Simulation summary

compound & symmetry & case & functional & remark & result \\
\hline
zirconium(IV) carbide (ZrC) & Fm$\bar{3}$m, cubic & (210) face, 15.8 Å thick slab, stepped cleavage, 4.71 × 10.54 Å surface cell, C atom 1.87 Å below the topmost atom & r2SCAN & - & Bader charge -1.90 e; shortest C-Zr distance 2.156 Å \\
three-coordinated Si dangling-bond site (neighbours: two Si, one O) near the interface of La-doped HfO$_{2}$/SiO$_{2}$ on a Si(001) substrate & - & 0.5 Å into the Si from interface 1, the upper (001) face of Si against SiO2, total charge +1, reaction: Si-H → bare Si + H in a nearby bond & r2SCAN & one path at one site in one model; only H's modes are counted; the same calculation in HSE06 missed its lab check & zero-point correction to the forward barrier (with hydrogen) -0.063 eV; zero-point correction to the forward barrier (with deuterium) -0.045 eV; zero-point correction to the reverse barrier (with hydrogen) -0.063 eV; zero-point correction to the reverse barrier (with deuterium) -0.045 eV; zero-point correction to the reaction energy (with hydrogen) 0.000 eV; zero-point correction to the reaction energy (with deuterium) 0.000 eV \\
gaseous ZrF(NMe2) & - & name: (dimethylamido)fluorozirconium & binary-encounter-Bethe (BEB) theory on G0W0 levels//ωB97X-D3(BJ) & not checked against measurements; a ground state's spin is unsure & total electron-impact ionization cross section at 50 eV 14.8 Å²; total electron-impact ionization cross section at 70 eV 15.5 Å²; total electron-impact ionization cross section at 100 eV 15.1 Å²; total electron-impact ionization cross section at 200 eV 12.0 Å²; total electron-impact ionization cross section at 500 eV 7.13 Å²; total electron-impact ionization cross section at 1000 eV 4.34 Å² \\
ferroelectric Pca2_1 Hf$_{0.5}$Zr$_{0.5}$O$_{2}$(001) film sandwiched between N-terminated TiN(111) electrodes under short-circuit conditions & - & ordered alloy, 10 cation layers thick, TiN (NaCl structure) strained to the film's in-plane lattice, single-domain state, abrupt interfaces, polarization zero at cubic fluorite & PBEsol with a finer k-mesh on r²SCAN+rVV10 geometries & the same calculation in r2SCAN+rVV10 missed its lab check; an electrode reconstructed; includes any change in the interface's bonding & change in the electron barrier on polarization switching (pointing away from the electrode minus toward it) -1.54 eV \\
amorphous In-Ga oxide (In:Ga = 1:5) & - & Ga atom (with a share of the trapped electrons; neighbours O at 1.89, 1.89 and 1.91 Å; nearest metal In at 2.58 Å; 3.81 Å from the defect) at an O vacancy holding one H (charge -1; as H on metal; the missing O was bonded to 3 Ga; nearest metals Ga at 1.7 Å, Ga at 1.8 Å, Ga at 2.2 Å, In at 3.2 Å and Ga at 3.4 Å) & r2SCAN & such values missed their lab check; a learned potential made the glass; metals trap two of the electrons, and in HSE06 such forms are almost never as stable as charge +1 & quadrupole coupling C_Q of ⁷¹Ga -19.7 MHz; field-gradient asymmetry η 0.23 \\
C dangling bond (backed by three Si) with added NH2 near the interface of Al2O3 on 4H-SiC(0001) & - & 1.1 Å into the 4H-SiC from its (000$\bar{1}$) carbon-face interface with Al$_{2}$O$_{3}$ (interface 2) & HISS & one site in one model; the site was built around H, so may be tight; a lower structure may be missing; the passivant also bonds to other atoms; its depth differs with its charge; not checked against measurements & binding energy (positive if bound) relative to a free NH2 radical (charge 0 before and after) 2.21 eV; binding energy (positive if bound) relative to a free NH2 radical (Fermi level at the VBM of 4H-SiC) 2.21 eV; binding energy (positive if bound) relative to a free NH2 radical (Fermi level at mid-gap of 4H-SiC) 2.08 eV; binding energy (positive if bound) relative to a free NH2 radical (Fermi level at the CBM of 4H-SiC) 0.25 eV \\
the reaction Cu(acac)2* → Cu(CH3C(O)CHC(CH2)O)(acac)* + H* on Al-terminated θ-CuAl2(001) precovered with 5.5 CH3 per nm² & - & 1.83 nm² cell, acac: acetylacetonate & RPBE//rev-vdW-DF2 & the surface itself rearranges; the layer rearranges into a higher form than its reference, and a lower one may exist; any barrier to entering the layer is left out & energy of the transition state relative to the gas-phase reactant 1.36 eV \\
beta-gallium sesquioxide & - & Sn$_\text{Ga}$-Zn$_\text{Ga}$ pair, charge 0, on the Ga site with 6 O at 1.94 to 2.07 Å, atom: Sn with 6 O at 1.99 to 2.12 Å, part of the defect & r2SCAN & - & Bader charge of Sn (ground state) 2.56 e \\
trinickel aluminide (Ni$_{3}$Al) & Pm$\bar{3}$m, cubic & He$_\text{i}$, at 1 bar He, assuming no compound formation & r2SCAN & not checked against measurements; run without spin, though r2SCAN would give the crystal moments & log10 of the solubility in He atoms per host atom (100 °C) -64.8; log10 of the solubility in He atoms per host atom (400 °C) -38.6; log10 of the solubility in He atoms per host atom (800 °C) -26.4 \\
SiClOC(CH$_{3}$)(CHC(CH$_{3}$)(O))(a) → SiOC(CH$_{3}$)(CHC(CH$_{3}$)(O))(a) + Cl(a) on CoSi$_{2}$ (110) with Co/Si termination & - & - & harmonic transition-state theory on rev-vdW-DF2 & this method missed its lab check on barriers & log10 of the forward rate constant in s⁻¹ (200 °C) 4.8; log10 of the forward rate constant in s⁻¹ (300 °C) 6.2; log10 of the forward rate constant in s⁻¹ (400 °C) 7.2; log10 of the backward rate constant in s⁻¹ (300 °C, per site at unit coverages) 9.6 \\
(110) surface of silicon with every outermost atom terminated by a single hydrogen atom & - & etch step (*Si)Si(OH)3 + H2O(g) + NH3(g) → *SiH + NH3(g) + Si(OH)4(g) (H2O breaking the last Si-Si back bond, with NH3 as the proton's relay; once the site has reacted with 2 H2O), computational cell spanning 1.25 nm² in the surface plane & HSE06-D3(BJ)//r²SCAN+rVV10 with a CCSD(T) cluster correction & r2SCAN+rVV10 missed its lab check on barriers; a higher saddle may lie on the way; may include the relief of strain in an etched pit; the saddle covers only a later part of the step; the saddle covers only part of the step & reverse barrier (from the adsorbed products) 2.42 eV \\
a-In-Zn-O (cation ratio In:Zn = 5:1) & - & O atom (bonded to 4 In; 2.98 Å from the defect) at interstitial H (charge -1; as a hydroxyl; nearest metals In at 2.6 Å, In at 2.6 Å, In at 2.7 Å, Zn at 2.9 Å and In at 2.9 Å) & HSE06 on r²SCAN geometries & such values missed their lab check; a learned potential made the glass; it may ionize in a larger cell; metals trap two of the electrons, and in HSE06 such forms are almost never as stable as charge +1; includes a lasting rearrangement of the glass & quadrupole coupling C_Q of ¹⁷O -2.07 MHz \\
aqueous cleavage of the Si-N bond of Si(OSiH3)(NH2)2-NHSiH3 (a cluster model of silicon oxynitride) by HO2⁻ (keeping its O-O bond) & - & 1 M etchant, 3 more waters treated explicitly, associative channel & ωB97M-V/SMD//B3LYP-D4 & this method missed its lab check; ωB97M-V's Si-N barriers are far below those from measured etch rates & Gibbs energy barrier at 25 °C (largest rise from the reactants or any minimum reached first) 45.1 kJ/mol; log10 of the Eyring rate per bond in s⁻¹ (25 °C, 1 mol/L of etchant) 4.9; log10 of the second-order Eyring rate constant per bond in L mol⁻¹ s⁻¹ (25 °C, dilute limit) 4.9 \\
free-standing (010) slab of nonpolar orthorhombic (Pbcn) HfO$_{2}$ with 6 cation layers & - & Miller indices referred to a 4.9 × 5.7 × 5.2 Å cell, 1 H$_{2}$O adsorbed per 25 Å² surface cell on each side & r²SCAN+rVV10 & not checked against measurements & energy of the crystal that it was cut from relative to the bulk monoclinic (P21/c) phase 120.4 meV per cation \\
amorphous In-Ga-Zn-O (In:Ga:Zn = 2:3:1) & - & Ga atom (bonded to 5 O; 2.53 Å from the defect) at interstitial H (charge +1; as a hydroxyl; nearest metals Zn at 2.3 Å, Zn at 2.4 Å, Ga at 2.4 Å, Ga at 2.5 Å and In at 3.0 Å) & LAK on r²SCAN geometries & such values missed their lab check; a learned potential made the glass & quadrupole coupling C_Q of ⁷¹Ga 21.8 MHz \\
titanium disilicide (TiSi$_{2}$) & P6$_{2}$22, hexagonal & C40 structure, (0001)[$\bar{1}$2$\bar{1}$0] shear, all other stress components relaxed & PBEsol & the same calculation in r2SCAN missed its lab check; in r2SCAN an instability sets in before the peak & ideal shear strength (first peak of the true stress) 17.1 GPa \\
rutile GeO2 & P42/mnm & Ag on Ge's site, net spin 1 μB at charge 0 and 2 μB at charge -1 & r²SCAN + one-dimensional multiphonon theory with HSE06 coupling & other routes probably dominate; such values missed their lab check badly, and real capture can be far faster & direct multiphonon capture cross-section at 300 K (electron capture at charge 0) 2.1e-21 cm² \\
α-cristobalite SiO$_{2}$(101) slab terminated by 4.9 single Si–OH groups per nm² of surface & - & etch step (*NH)SiF3 + HCl(g) → *NH2 + SiClF3(g) (HCl breaking the last Si-N back bond), computational cell spanning 1.63 nm² in the surface plane & RPBE//r²SCAN+rVV10 & not checked against measurements; the reference surface relaxed to a lower form & adsorption energy before reaction (negative if bound) 0.00 eV; reaction energy (from the separated reactants to the separated products) -0.30 eV; reaction energy (from the separated reactants to the adsorbed products, before desorption) -0.18 eV; desorption energy of the gaseous product -0.12 eV \\
clean (110) surface of W & - & reaction AlHMe2 → AlMe2* + H* (dissociative adsorption), cell cross-section 1.13 nm² parallel to the surface & r²SCAN+rVV10 & - & Bader charge of the reacting Al atom at the transition state 1.97 e; Bader charge of the reacting H atom at the transition state -0.51 e \\
rock-salt magnesium monoxide & - & N$_\text{O}$-H$_\text{i}$ pair, charge +1, spin 1/2, about Cs symmetry, nucleus: O with 6 Mg at 2.10 to 2.16 Å and 1 H at 2.15 Å, 2.91 Å from the atom with the most spin, mean of 2 alike & PBEsol on HSE06 geometries & - & isotropic ¹⁷O hyperfine coupling a -1.64 MHz; axial ¹⁷O hyperfine coupling b (A∥ = a + 2b) -5.48 MHz; quadrupole coupling eQVzz/h of ¹⁷O 0.80 MHz; net spin on the atom (in its Voronoi cell) 0.034 electrons \\
Si$_{3}$H$_{8}$* → SiH$_{3}$SiH$_{2}$SiH$_{2}$* + H* on Si/Ti-terminated Ti$_{5}$Si$_{3}$(0001) & - & - & optB88-vdW//rev-vdW-DF2 & not checked against measurements; the program warned about an electronic state; an adsorbate has partly split & reaction energy (each species adsorbed separately) -1.71 eV \\
SiO$_{2}$/4H-SiC(11$\bar{2}$0) interface & - & Si atom (bonded to 4 O at 1.58 to 1.62 Å; 3.8 Å from the defect's centre; 3.3 Å into the amorphous SiO2 from the other interface) at interstitial C (charge +2; 3.9 Å into the amorphous SiO2 from the interface) in a stack & PBEsol ΔSCF on HSE06 geometries & atoms' shifts narrowly missed their lab check; one small model of the interface; includes a wider rearrangement of the stack; not converged with the cell's size; the frozen core made Si's shifts 12% too large in test molecules & core-level Si 2p binding-energy shift (relative to the same atom without the defect) 0.16 eV; initial-state part of the Si 2p shift (relative to the same atom without the defect) 0.16 eV; final-state (screening) part of the Si 2p shift (relative to the same atom without the defect) 0.00 eV \\
gaseous Al(hfac)(Me)2 & - & from the crystal with space group I41/a, 8 formula units per primitive cell, hypothetical packing copied from the In analogue, an ordered model of a disordered crystal & rev-vdW-DF2 & - & dipole moment 1.00 D; mean Al-O bond length 1.891 Å; mean Al-C bond length 1.952 Å \\
interstitial O near the interface of amorphous SiO2 on amorphous InGaZnO4 (model 2) & - & 4.0 Å into the amorphous InGaZnO4 from interface 2, bonded to 2 In + 1 Zn at charge +2, bonded to 2 In + 1 Zn at charge -2 & TASK & one site in one model; the glass itself may hold the carrier; the defect moves or rebonds away from this site; the same calculation in HSE06 missed its lab check & transition level above valence band of amorphous InGaZnO4 (+1/0) 0.14 eV \\